C17H18O2 (P21) by r2SCAN+rVV10 -> CBM effective mass 8.60 m_0
C12H6O4S4 (P21/c) by r2SCAN+rVV10 -> CBM effective mass 2.00 m_0
Sc7PtBr12 (R-3) by r2SCAN+rVV10 -> CBM effective mass 3.70 m_0
Ruddlesden–Popper Cd2K3F7 by r²SCAN -> CBM effective mass 0.55 m_0
Hg3(AsO4)Cl (P213) by r²SCAN -> CBM effective mass 0.82 m_0
FrP2IO8 (C2/m) by r²SCAN -> CBM effective mass 1.10 m_0
LiNiPtO4 (Imma) by r2SCAN+U -> CBM effective mass 1.60 m_0
Rb3Cs2Br3F2 (I4/mmm) by r2SCAN+rVV10 -> CBM effective mass 0.47 m_0
C14H13N3O4S (P-1) by r2SCAN+rVV10 -> CBM effective mass 11.00 m_0
YCa2SbO6 (R-3) by r²SCAN -> CBM effective mass 0.47 m_0
MnNa2KBr6 (P1) by r2SCAN+U+rVV10 -> CBM effective mass 9.90 m_0
RuAgF5 (C2/c) by r²SCAN -> CBM effective mass 35.00 m_0